DFT results

Calculations on CaF2-type CoSi2 (111) (thickness t = 12.3 Å) with DFT (PBEsol) yield a mean NN distance of 2.288 angstrom, a film thickness (nucleus to nucleus) of 10.50 angstrom and a minimum atomic pair distance r_min of 2.272 angstrom.
With DFT (PBE), we obtain for the (100) surface of Co2GeSi in P21 (4.5 Å film) a mean NN distance of 2.350 angstrom, a film thickness (nucleus to nucleus) of 3.141 angstrom and a minimum atomic pair distance r_min of 2.301 angstrom.
With DFT (PBEsol), we obtain for the (10-10) surface of MoN in P63/mmc (7.4 Å film) a mean NN distance of 2.103 angstrom, a film thickness (nucleus to nucleus) of 6.256 angstrom and a minimum atomic pair distance r_min of 2.083 angstrom.
Calculations on the (11-20) surface of Pb2SSe in R-3m (6.5 Å film) with DFT (PBE) yield a mean NN distance of 2.931 angstrom, a film thickness (nucleus to nucleus) of 4.305 angstrom and a minimum atomic pair distance r_min of 2.883 angstrom.
Calculations on AlCV2 MAX phase (10-10) (thickness t = 7.6 Å) with DFT (PBE) yield a mean NN distance of 2.158 angstrom, a film thickness (nucleus to nucleus) of 6.798 angstrom and a minimum atomic pair distance r_min of 1.961 angstrom.
Calculations on the (11-20) surface of HfN in P63/mmc (9.4 Å film) with DFT (PBEsol) yield a mean NN distance of 2.167 angstrom, a film thickness (nucleus to nucleus) of 7.697 angstrom and a minimum atomic pair distance r_min of 2.063 angstrom.
With DFT (PBEsol), we obtain for orthorhombic ordered Zr0.5Ti0.5N (010) in Pmmn, #59 (thickness t = 8.8 Å) a mean NN distance of 2.110 angstrom, a film thickness (nucleus to nucleus) of 6.734 angstrom and a minimum atomic pair distance r_min of 2.021 angstrom.
With DFT (PBEsol), we obtain for trigonal BaCd2Sb2 (10-11) in P-3m1, #164 (thickness t = 7.3 Å) a mean NN distance of 2.910 angstrom, a film thickness (nucleus to nucleus) of 4.462 angstrom and a minimum atomic pair distance r_min of 2.754 angstrom.